First-principles data

## single N-for-O substitution in an amorphous InGaZnO4 model obtained by cooling at 3 K ps⁻¹, at an O site originally bonded to Zn at 1.98 Å, In at 2.15 Å, In at 2.17 Å, In at 2.19 Å
HSE06 (relaxed in HSE06) results
remark: a learned potential made the glass; not checked against measurements, and a related check on crystals missed; one site in one model
reaction energy ΔE for V_O (charge 0) + ½N2 → filled site (charge -1) with EF at the conduction band minimum (negative if favourable): 0.29 eV
reaction energy ΔE for V_O (charge +2) + ½N2 → filled site (charge -1) with EF at the conduction band minimum (negative if favourable): 0.80 eV

## the reaction BHBr2* → BBr2* + H* on W(110)
r2SCAN+rVV10//rev-vdW-DF2 results
remark: the same calculation in rev-vdW-DF2 missed its lab check
ETS − EIS, with the adsorbed reactant as initial state: 0.50 eV
TS energy vs. gas-phase reactant: -2.66 eV

## amorphous Al2O3 surface bearing 7.2 OH groups per nm², reaction Mo(CO)6 → Mo(CO)5* + CO at a full inhibitor layer of methanesulfonic acid (bound by MeSO3H + OH* → CH3SO3* + H2O; 3.6 per nm²), 1.11 nm² cell
rev-vdW-DF2//r2SCAN+rVV10 results
remark: not checked against measurements; an unconfirmed saddle; one patch of a glass that a learned potential made; the slab has a lower form
ΔE‡ relative to the separated reactants: 2.48 eV
surface reaction barrier starting from the adsorbed state: 2.81 eV

## Ir(111), with a quarter layer of O in fcc hollows (2×2), surface O atom (bonded to 2 Ir, and to Si of the adsorbate; 0.5 Å above the adsorbate-free surface's top heavy atom) beside reacted SiH4 (split into SiH2 (on Ir and O) and 2 × H (on Ir)), coverage 0.98 per nm²
RPBE ΔSCF on r2SCAN+rVV10 geometries results
remark: its lab check passed, but had no case like this; other products may be lower
Fermi-referenced O 1s XPS binding energy calibrated to a single measured peak: 529.93 eV

## amorphous In-Ga-Zn-O (In:Ga:Zn = 2:1:1), O atom (bonded to 1 In and 2 Ga; 2.89 Å from the defect) at an O vacancy holding two H (charge +2; as one H on metal and a hydroxyl; the missing O was bonded to 3 In and 1 Zn; nearest metals Zn at 1.8 Å, In at 2.1 Å, In at 2.4 Å, In at 2.4 Å and Ga at 3.8 Å)
HSE06 on r2SCAN geometries results
remark: such values missed their lab check; a learned potential made the glass
electric quadrupole coupling constant C_Q of the O-17 nucleus: 4.92 MHz

## the reaction Ti(CH3)Cl2* → TiCl2* + CH3* on Si-terminated C54-TiSi2(111)
harmonic transition-state theory on optB88-vdW//rev-vdW-DF2 results
remark: the same calculation in rev-vdW-DF2 missed its lab check on barriers; a pose that displaces a surface atom is lower
log10 kf(200 °C) in s⁻¹: 13.0
log10 kf(300 °C) in s⁻¹: 13.1
log10 kf(400 °C) in s⁻¹: 13.1

## bare (111)-oriented silver surface, ordered monolayer of the thiol C12H26S (R-SH → RS* + ½ H2, R = dodecyl), 3.97 molecules per nm², 2 per cell
rev-vdW-DF2 results
remark: this kind of calculation missed its lab check; without the metal adatoms that real thiolates bind
adlayer thickness from the outermost atom of the uncoated surface to that of the adsorbates, disregarding hydrogen: 12.3 Å

## isolated neutral Na–Rh atom pair, lowest electronic state found, head-on collision, by centre-of-mass energy
scalar-relativistic Hartree-Fock results
remark: not checked against measurements
r_min(E = 1000 eV): 0.4954 Å
r_min(E = 3000 eV): 0.3268 Å

## 4H-SiC, H-B pair (H_i–B_Si), 4H polytype, charge 0, on the Si site with 4 C at 1.89 to 1.90 Å, atom: C with 1 B at 1.65 Å and 3 Si at 1.90 to 1.92 Å, 1.6 Å from the defect
PBEsol ΔSCF on r2SCAN geometries results
remark: such values missed their lab check
carbon 1s core-electron binding energy minus its value at the same site in the defect-free lattice: 0.15 eV
C 1s XPS chemical shift vs. the mean of all carbon sites in the defect-free crystal: 0.17 eV

## gaseous SiF2(OiPr), name: difluoro(isopropoxo)silicon
B2GP-PLYP-D3(BJ)//ωB97X-D3(BJ) results
remark: not checked against measurements
vertical ionisation energy (VIE): 9.16 eV
adiabatic IE: 7.52 eV
E(neutral) − E(anion) with both at the neutral equilibrium geometry: 1.07 eV
adiabatic electron affinity EA_ad: 1.95 eV
vertical detachment energy (VDE) of the anion: 2.89 eV

## gaseous TaCl5(OH2)⁺, doublet, cation of: aquapentachlorotantalum
ωB97X-D3(BJ) results
shortest Ta–Cl bond length (central atom to ligand): 2.214 Å
max. central atom-ligand distance d(Ta-Cl): 2.455 Å
distance between the tantalum and oxygen atoms: 2.267 Å
Cl-Ta-Cl bond angle (min.): 63 deg
largest Cl–Ta–Cl bond angle: 155 deg
smallest Cl–Ta–O bond angle: 79 deg

## the aqueous cleavage of the Si-H bond of Si(SiH3)(OH)2-H (a cluster model of silicon) by water, 3 further explicit waters, in pure water, associative path
ωB97M-V/SMD//B3LYP-D4 results
remark: this method missed its lab check; in ωB97M-V/SMD it lies below a neighboring minimum, so is no barrier from that side
Gibbs free energy of the first transition state (Si-O bond formation and 2 H transfers) relative to the separated reactants at 25 °C: 90.0 kJ mol⁻¹

## bare hexagonal La2O3(0001), Cl atom (in Cl3Hf; bonded to Hf, and to La of the surface) of the adsorbed product of the step HfCl4 → HfCl3* + Cl*, coverage 0.83 per nm²
r2SCAN on r2SCAN+rVV10 geometries results
remark: the product may have lower forms
atoms-in-molecules (AIM) charge on Cl in the ground state: -0.68 e

## bare (0001)-oriented ruthenium surface, ordered monolayer of the sulfonic acid C12H26O3S (R-SO3H → RSO3* + ½ H2, R = dodecyl)
BEEF-vdW on rev-vdW-DF2 geometries results
remark: not checked against measurements; a small difference, which magnifies errors
incremental reaction energy per added molecule (3.17 → 3.97 nm⁻², negative if exothermic): -2.7 eV
incremental reaction energy per added molecule (3.97 → 4.54 nm⁻², negative if exothermic): -1.1 eV

## dissociation of adsorbed SiHI into adsorbed SiI and H on Mo(321)
RPBE//rev-vdW-DF2 results
ETS − EIS, with the adsorbed reactant as initial state: 0.05 eV

## the first transition state in the aqueous cleavage of the Si-O bond of Si(CH2NH2)(OH)2-OSiH3 (a cluster model of a low-k film or a silane's monolayer) by water (helped by H3PO4), 3 further explicit waters, etchant at 1 mol/L, associative path; at this point: Si-O forms
ωB97M-V/SMD//B3LYP-D4 results
bond order (Wiberg) of the Si–O linkage to the departing fragment: 0.65
IAO partial charge of the central Si: 1.80 e
leaving-oxygen IAO charge: -1.03 e
Si-O Wiberg bond order (forming bond): 0.21

## zinc-blende GaAs, gallium–arsenic divacancy (V_Ga–V_As), charge +1, spin 1/2, about Cs symmetry, nucleus: As with 4 Ga at 2.45 to 2.47 Å, 4.06 Å from the atom with the most spin
PBEsol on HSE06 geometries results
remark: sensitive to the k-mesh
net unpaired spin inside the atomic Voronoi polyhedron: 0.040 electrons

## H-covered GaP(001)-2×2, reaction GaCH3(g) → GaCH3* (adsorption of a growth species), one H on each dimer, 1.18 nm² cell
r2SCAN+rVV10 results
remark: its k-points omit Γ, so the gap may be too wide
highest occupied level of the slab (before adsorption, relative to vacuum): -5.05 eV
lowest unoccupied level of the slab (before adsorption, relative to vacuum): -3.16 eV
highest occupied level of the slab (with the molecule adsorbed, relative to vacuum): -4.85 eV
lowest unoccupied level of the slab (with the molecule adsorbed, relative to vacuum): -3.20 eV

## surface decomposition of CH2CHCH2* to CH2CHCH* + H* on the Si termination of CoSi2(111)
harmonic transition-state theory on r2SCAN+rVV10//rev-vdW-DF2 results
remark: the same calculation in rev-vdW-DF2 missed its lab check on barriers; the barrier may be too low, as DFT didn't follow the whole path
log10 kf(200 °C) in s⁻¹: 4.2
log10 kf(300 °C) in s⁻¹: 6.0
log10 kf(400 °C) in s⁻¹: 7.2
log10 of the reverse rate coefficient in s⁻¹ per surface site at 300 °C, for unit coverages of the reacting species: 4.4

## dissociative ionization of gaseous Ga(OAc)3 by electron impact to give Ga(OAc)2, rearranged OAc⁺ and 2 outgoing electrons
B2GP-PLYP-D3(BJ)//ωB97X-D3(BJ) results
remark: not checked against measurements
thermochemical onset at 0 K: 12.26 eV

## amorphous Ga-Zn oxide (Ga:Zn = 1:5), Zn atom (bonded to 4 O; 3.44 Å from the defect) at interstitial H (charge -1; as H on metal; nearest metals Zn at 1.6 Å, Zn at 1.7 Å, Zn at 3.2 Å, Zn at 3.2 Å and Zn at 3.2 Å)
r²SCAN results
remark: not checked against measurements; a learned potential made the glass; usually not the lowest form at this charge; without the cell's charged background, about 0.2 eV higher per unit of positive charge; with the core hole its sign may differ
initial-state ΔBE(Zn 1s) vs. the Zn mean in the defect-free film: -0.52 eV
Zn 1s binding energy shift in the initial-state approximation, relative to the same atom without the defect: -0.23 eV

## Si2CN4 (space group Aea2), substitutional B impurity at the N site (B_N), on the 8b site with 1 C neighbours at a mean 1.21 Å
r²SCAN results
remark: the spin is unsure
unpaired electron count at charge +2: 0.0
unpaired electron count at charge +1: 1
unpaired electron count at charge 0: 2
unpaired electron count at charge -1: 1
unpaired electron count at charge -2: 0.0
local magnetic moment on the B atom in charge state +1, within its PAW sphere: 0.25 μ_B

## bare (110) face of RuAl, surface Al atom (bonded to 6 Ru and 4 Al, and to C of the adsorbate; level with the adsorbate-free surface's top heavy atom) beside intact adsorbed CH2, coverage 1.00 per nm²
r2SCAN on r2SCAN+rVV10 geometries results
atoms-in-molecules (AIM) charge on Al in the ground state: 1.92 e
QTAIM charge of Al in the presence of the core hole, including the hole's charge: 0.63 e

## SiBr* → Br* + Si* step on silicon-terminated TaSi2(10-12)
harmonic transition-state theory on r2SCAN+rVV10//rev-vdW-DF2 results
remark: the same calculation in rev-vdW-DF2 missed its lab check on barriers; the saddle has no imaginary mode on a rigid slab; an earlier saddle may be higher
log10 kf(200 °C) in s⁻¹: 4.7
log10 kf(300 °C) in s⁻¹: 6.1
log10 kf(400 °C) in s⁻¹: 7.0
log10 of the reverse rate coefficient in s⁻¹ per surface site at 300 °C, for unit coverages of the reacting species: 4.7

## bare (110) face of NiAl, Cl atom (bonded to Mo, and to Al of the surface; one of 4 alike) of intact adsorbed MoCl5, coverage 1.08 per nm²
RPBE ΔSCF on r2SCAN+rVV10 geometries results
remark: not checked against measurements; may be in another magnetic state
Cl 2p3/2 core-level shift (CLS) from Cl bound to H in gas-phase HCl after conversion to the vacuum scale by adding the adsorbate-free surface's work function: -4.70 eV

## NH3 adsorbed on bare rutile TiO2(110), coverage 0.87 per nm², intact
RPA@PBEsol//r2SCAN+rVV10 results
remark: depends on the slab's thickness
ΔE_ads (negative means binding): -1.30 eV

## α-quartz SiO2 (space group P3_221), N interstitial (N_i), net spin 1 μB at charge -2 and 0 μB at charge -3, in a metastable form at charge -3
HISS results
remark: one charge is never the lowest (negative U); an unsure charge correction; one vibration describes it poorly; such barriers missed their lab check, and real ones can be far lower
classical electron capture barrier at charge -2 from the configuration coordinate diagram: 0.20 eV
Marcus barrier for electron capture in charge state -2: 0.08 eV

## Cu (space group Fm-3m), (100) surface, unreconstructed
GGA-PBEsol results
remark: not checked against measurements
specific surface energy: 1.79 J m⁻²
experiment: surface energy 1.7 J/m² (single crystal, (100) face, 300 K)

## amorphous hydrogenated silicon carbonitride (a-SiCN:H) containing 21 at.% hydrogen (Si46N32C26H28 model), reaction Si-C + H2O → Si-OH + H-C of one molecule with one Si-C bond, at one 1.91 Å bond picked for a low product, with the attacked Si bonded to 2 N and 2 C, and the leaving C to 1 H and 3 Si at angles of 84°, 114° and 122° to the bond
transition-state theory on r2SCAN+rVV10 results
remark: not checked against measurements; the glass is a bond-switching model; this glass's gap and easiest reactions may be those of defects; no tunnelling or back reaction
base-10 logarithm of the unimolecular rate constant in s⁻¹ for reaction of the pre-reactive complex at 400 °C: 0.1
log10 of the number of reactions per bond per second at 400 °C when equilibrated with the gas at 1 bar: -2.0
base-10 logarithm of the unimolecular rate constant in s⁻¹ for reaction of the pre-reactive complex at 900 °C: 4.8
log10 of the number of reactions per bond per second at 900 °C when equilibrated with the gas at 1 bar: 0.9

## F-loss channel forming C2H⁻ in DEA to gaseous C2HF, parent molecule: fluoroacetylene
ωB97M-V//ωB97X-D3(BJ) results
remark: not checked against measurements
thermochemical onset at 0 K: 2.60 eV

## diamond cubic Si (space group Fd-3m), interstitial H next to interstitial N, charge 0, C1 symmetry, atom: the defect's N, with 1 H and 2 Si as neighbours
r²SCAN results
remark: the structure may be metastable in r2SCAN
on-site IFC along the stiffest principal axis (rest of the lattice fixed): 51.1 eV/Å²
intermediate principal value of the onsite force-constant tensor Φii (all other atoms clamped): 46.8 eV/Å²
lowest eigenvalue of the single-atom Hessian (all other atoms frozen): 2.05 eV/Å²

## gaseous MoCl4(OH)⁻, triplet, anion of: tetrachloro(hydroxo)molybdenum
ωB97X-D3(BJ) results
maximum Hirshfeld spin population ρs(Cl): 0.11
Hirshfeld spin on the coordinated OH group: 0.04